Calculated properties

compound	space group	method	remark	mixing energy relative to AlN and AlAs in the P63mc structure [meV/atom]
Al₂AsN	Cm	LDA	doubtful: it includes the strain energy of another functional's geometry	206.9